* PdCrIrO6 [P-31c]: HSE06 calculated energy gap for one spin direction 1.80 eV
* RbBaZn2F8 [I-4]: HSE06 calculated energy gap for one spin direction 7.57 eV
* Pu3Br3Cl4 [I-43d]: HSE06 calculated energy gap for one spin direction 6.38 eV
* Eu4AsS3 [I4/mmm]: HSE06 calculated energy gap for one spin direction 1.63 eV
* BaTb2Mn2O7 [C2/m]: HSE06 (remark: 4f levels left out) calculated energy gap for one spin direction 4.70 eV
* Sr8InBi5 [I-4]: HSE06 calculated energy gap for one spin direction 0.72 eV
* RuV3S6 [P-1]: HSE06 calculated energy gap for one spin direction 1.46 eV
* Mg2Ni9O13 [C2/m]: HSE06 calculated energy gap for one spin direction 3.23 eV
* FrMnTe2 [C2/c]: HSE06 calculated energy gap for one spin direction 2.74 eV
* CuMnIn4S8 [R3m]: HSE06 calculated energy gap for one spin direction 1.75 eV
* ZnMn2S4 [Fd-3m]: HSE06 calculated energy gap for one spin direction 2.10 eV
* Rb3Ag2FeCl9 [P-3m1]: HSE06 calculated energy gap for one spin direction 1.89 eV